Simulation summary

PBEsol gives Sn substituting for Al in Ta3Al2C (P4132) (1 in 8) (remark: doubtful) an energy of substitution of 1.02 eV.

EV93 gives AlOs (110) (Pm3̄m) (6.4 Å film) an electron work function of 4.38 eV.